Computed values

HSE06 gives a (001) slab of WSTe (F-43m) (15.2 Å thick film) (remark: doubtful: it includes the strain energy of another functional's geometry) a surface energy per unit area of 0.37 J/m^2.
PBEsol predicts that Y5HfP6 (C2/m) (remark: without LO-TO splitting) has a highest phonon wavenumber at q = 0 (without LO–TO splitting) of 327 cm^-1.
PET-OMat-S (machine-learned potential) gives Co incorporated on the Ir sublattice in Ta$_{4}$Ir (I4/m) (1 in every 5 substituted) a substitution energy of 1.37 eV.
B3LYP predicts that Cd incorporated on the Zn sublattice in chalcopyrite-type ZnSnSb$_{2}$ (1 in every 8 substituted) (remark: doubtful: the run may have ended in a false, metastable or unconverged electronic or spin state) has a computed HOMO-LUMO gap of 0.118 eV.
MACE-MPA-0 (machine-learned potential) gives a (100) slab of Be$_{2}$Pr$_{2}$GeO$_{7}$ (P-42$_{1}$m) (3.8 Å thick film) (remark: not the ground state) a surface energy per unit area of 1.19 J/m^2.
HISS+SOC predicts that a (100) slab of LuAu$_{3}$ (Pmmn) (7.4 Å thick film) has a computed energy gap of 0.00 eV.
r2SCAN+SOC predicts that Ta$_{8}$CdRh$_{23}$ (P4/mmm) has an electronic density of states near the Fermi level (within about 0.4 eV) of 0.575 states/eV per atom.
r2SCAN+SOC gives the (110) surface of Au5AgZn4 (P4/mmm) (8.6 Å film) (remark: doubtful: it includes the strain energy of another functional's geometry) a surface energy per unit area of 0.97 J/m^2.
HSEsol predicts that MoSeTe (Pnnm) has a computed energy gap of 1.22 eV.
HSE06 gives a neutral Ga vacancy (site 2 of 3) in Ga$_{3}$AlP$_{3}$As (Pmm2) (32-atom cell, chemical potentials of the pure elements) (remark: doubtful: it includes the strain energy of another functional's geometry) a formation energy E$_{f}$ of 5.19 eV.
r2SCAN predicts that a (110)-cut slab of HfPd$_{2}$In (around 10 angstroms thick, outermost indium swapped out for magnesium) has a work function φ of 4.13 eV.
EAM (force field) gives WFe$_{2}$Al (P4/mmm) a modulus of rigidity (Hill average) of 61.09 GPa, an E$_{Hill}$ of 160.6 GPa, an elastic tensor component C$_{11}$ of 225.5 GPa, an elastic tensor component C$_{12}$ of 123.7 GPa, an elastic tensor component C$_{13}$ of 116.4 GPa and an elastic tensor component C$_{33}$ of 161.0 GPa.
HSE06 predicts that a (100) slab of MgZr$_{2}$In (I4/mmm) (6.5 Å thick film) has an electronic density of states near the Fermi level (within about 0.2 eV) of 0.948 states/eV per atom.
r2SCAN+SOC gives ScTiNi (P-62m) an electronic density of states near the Fermi level (within about 0.4 eV) of 0.774 states/eV per atom.
PET-OMat-S (machine-learned potential) predicts that a neutral Mn vacancy in YCuMnGe$_{2}$ (I-4m2) (25-atom cell, chemical potentials of the pure elements) has a formation energy E$_{f}$ of 0.38 eV.
r2SCAN+D3(BJ) gives a 2D sheet of HfZr$_{3}$Se$_{8}$ (R-3m) (3L) an electron affinity (EA) of 5.27 eV.
PBEsol gives a (0001) slab of NpPd$_{3}$ (P6$_{3}$/mmc) (16.5 Å thick film) a surface energy per unit area of 1.51 J/m^2.
PBEsol gives the (110) surface of Tl5Br4I (I4/mmm) (6.6 Å film) an E$_{vac}$ − E$_{VBM}$ of 5.10 eV.
r2SCAN+D3(BJ) gives a neutral Ag vacancy (12-fold site) in Ag$_{4}$CuIn (P4/mmm) (supercell of 24 atoms) an electronic density of states near the Fermi level (within about 0.4 eV) of 0.295 states/eV per atom.
rSCAN gives Pd incorporated on the Ga sublattice in Ga$_{2}$S$_{2}$Te (I4$_{1}$md) (1 in every 12 substituted) a computed largest energy gap near the Fermi level of 1.717 eV and a computed HOMO-LUMO gap of 0.172 eV.
r2SCAN+D3(BJ) predicts that a neutral Rb interstitial in Rb$_{2}$LiTiCl$_{6}$ (P-3m1) (supercell of 30 atoms) has a cell spin magnetic moment of 4 μB and a largest atomic spin magnetic moment of 1.109 μB.
r2SCAN predicts that the (11-20) surface of TlMnSbI6 (P312) (7.5 Å film) has a largest atomic spin magnetic moment of 4.526 μB.
r2SCAN predicts that a neutral Zn vacancy in MgCdZnSe$_{3}$ (Cm) (supercell of 36 atoms) has a mean outward displacement of first-shell atoms from the defect site of -0.014 angstrom and a maximum host-atom displacement of 0.136 angstrom.
HSE06 gives Fe incorporated on the Al sublattice in Y$_{3}$AlO (R-3m) (1 in every 7 substituted) (remark: doubtful) a cell spin magnetic moment of 1.789 μB.